First-principles data

Q: What does r²SCAN give for Ti3AlN (space group Pm-3m)?
A: The ratio of the second-greatest to the greatest of the three principal plasma energies is 1, the share of sunlight that a flat surface absorbs is 48 %, the transmittance of daylight through a film 10 nm thick is 17 %, the plasmonic quality −ε1/ε2 at 633 nm is 0.00, the reflectance at 633 nm is 47 % and the contrast of the reflectance between polarisations at 633 nm is 0 points.

Task: estimate the r2SCAN+rVV10 result for CoNi2Pt2 (space group C2/m).
Answer: ratio of the second-greatest to the greatest of the three principal plasma energies 0.97, share of sunlight that a flat surface absorbs 29 %, transmittance of daylight through a film 10 nm thick 15 %, plasmonic quality −ε1/ε2 at 633 nm 0.48, reflectance at 633 nm 69 % and contrast of the reflectance between polarisations at 633 nm 4 points

Q: What does r²SCAN give for Al2Ta3C (space group P4132)?
A: The ratio of the second-greatest to the greatest of the three principal plasma energies is 1, the share of sunlight that a flat surface absorbs is 45 %, the transmittance of daylight through a film 200 nm thick is 0.00 %, the plasmonic quality −ε1/ε2 at 555 nm is 0.00, the reflectance at 555 nm is 53 % and the contrast of the reflectance between polarisations at 555 nm is 0 points.

Task: estimate the r²SCAN result for PtMnGe (space group F-43m).
Answer: ratio of the second-greatest to the greatest of the three principal plasma energies 1, share of sunlight that a flat surface absorbs 43 %, transmittance of daylight through a film 10 nm thick 47 %, plasmonic quality −ε1/ε2 at 633 nm 0.00, reflectance at 633 nm 32 % and contrast of the reflectance between polarisations at 633 nm 0 points

Task: estimate the r²SCAN result for 1T-rhodium ditelluride (space group P-3m1).
Answer: ratio of the second-greatest to the greatest of the three principal plasma energies 1, share of sunlight that a flat surface absorbs 40 %, plasmonic quality −ε1/ε2 at 1064 nm 0.39, reflectance at 1064 nm 61 % and contrast of the reflectance between polarisations at 1064 nm 19 points

Task: estimate the r²SCAN result for delta-tungsten carbide.
Answer: ratio of the second-greatest to the greatest of the three principal plasma energies 1, share of sunlight that a flat surface absorbs 57 %, transmittance of daylight through a film 10 nm thick 27 %, plasmonic quality −ε1/ε2 at 633 nm 0.00, reflectance at 633 nm 43 % and contrast of the reflectance between polarisations at 633 nm 4 points

Task: estimate the r²SCAN result for Al3Ni2Si (space group P-4m2).
Answer: ratio of the second-greatest to the greatest of the three principal plasma energies 1, share of sunlight that a flat surface absorbs 30 %, transmittance of daylight through a film 10 nm thick 57 %, plasmonic quality −ε1/ε2 at 800 nm 3.63, reflectance at 800 nm 89 % and contrast of the reflectance between polarisations at 800 nm 2 points

Task: estimate the r2SCAN+rVV10 result for Sn3S4 (space group Pm-3m).
Answer: ratio of the second-greatest to the greatest of the three principal plasma energies 1, share of sunlight that a flat surface absorbs 51 %, transmittance of daylight through a film 10 nm thick 57 %, plasmonic quality −ε1/ε2 at 633 nm 0.00, reflectance at 633 nm 13 % and contrast of the reflectance between polarisations at 633 nm 0 points

Q: What does r²SCAN give for MnYC2 (space group Cmcm)?
A: The ratio of the second-greatest to the greatest of the three principal plasma energies is 0.99, the share of sunlight that a flat surface absorbs is 54 %, the transmittance of daylight through a film 10 nm thick is 28 %, the plasmonic quality −ε1/ε2 at 633 nm is 0.00, the reflectance at 633 nm is 44 % and the contrast of the reflectance between polarisations at 633 nm is 24 points.

Task: estimate the r²SCAN result for MgAl2Zr7N11 (space group Cm).
Answer: ratio of the second-greatest to the greatest of the three principal plasma energies 0.95, share of sunlight that a flat surface absorbs 60 %, transmittance of daylight through a film 200 nm thick 10 %, plasmonic quality −ε1/ε2 at 555 nm 0.00, reflectance at 555 nm 11 % and contrast of the reflectance between polarisations at 555 nm 3 points

Task: estimate the r²SCAN result for Rb3AgAu3 (space group Imm2).
Answer: ratio of the second-greatest to the greatest of the three principal plasma energies 0.43, share of sunlight that a flat surface absorbs 53 %, plasmonic quality −ε1/ε2 at 1064 nm 0.79, reflectance at 1064 nm 60 % and contrast of the reflectance between polarisations at 1064 nm 45 points

Task: estimate the r²SCAN result for Re2W3Ti (space group P-3m1).
Answer: ratio of the second-greatest to the greatest of the three principal plasma energies 0.95, share of sunlight that a flat surface absorbs 38 %, transmittance of daylight through a film 10 nm thick 18 %, plasmonic quality −ε1/ε2 at 633 nm 0.00, reflectance at 633 nm 54 % and contrast of the reflectance between polarisations at 633 nm 3 points

Q: What does r²SCAN give for Fe2BiO (space group I41/amd)?
A: The ratio of the second-greatest to the greatest of the three principal plasma energies is 1, the share of sunlight that a flat surface absorbs is 41 %, the transmittance of daylight through a film 10 nm thick is 20 %, the plasmonic quality −ε1/ε2 at 633 nm is 0.05, the reflectance at 633 nm is 57 % and the contrast of the reflectance between polarisations at 633 nm is 1 points.

Q: What does r²SCAN give for W5Nb3Ti2Si8N22 (space group P3m1)?
A: The ratio of the second-greatest to the greatest of the three principal plasma energies is 1, the share of sunlight that a flat surface absorbs is 60 %, the transmittance of daylight through a film 200 nm thick is 4 %, the plasmonic quality −ε1/ε2 at 555 nm is 0.00, the reflectance at 555 nm is 15 % and the contrast of the reflectance between polarisations at 555 nm is 1 points.

Task: estimate the r²SCAN result for Al3Cu (space group Cmcm).
Answer: ratio of the second-greatest to the greatest of the three principal plasma energies 0.85, share of sunlight that a flat surface absorbs 25 %, transmittance of daylight through a film 10 nm thick 13 %, plasmonic quality −ε1/ε2 at 350 nm 1.29, reflectance at 350 nm 74 % and contrast of the reflectance between polarisations at 350 nm 2 points

Q: What does r²SCAN give for manganese ditelluride (space group P-3m1)?
A: The ratio of the second-greatest to the greatest of the three principal plasma energies is 1, the share of sunlight that a flat surface absorbs is 50 %, the transmittance of daylight through a film 10 nm thick is 35 %, the plasmonic quality −ε1/ε2 at 633 nm is 0.03, the reflectance at 633 nm is 52 % and the contrast of the reflectance between polarisations at 633 nm is 2 points.